orthorhombic Zr₂CaTeO₈ (Cmmm) by HSE -> largest Te–ligand distance in the first coordination shell 1.957 Å